Calculated properties

crystal	symmetry	case	functional	remark	CBM effective mass [m0]
HfTi3Si2C6	P3m1	+2.4% uniaxial strain along [11-20], other dimensions held	r²SCAN	doubtful	0.82
Ag1 Al1 Mg2 Te4	I-42m	-	BEEF-vdW	-	0.15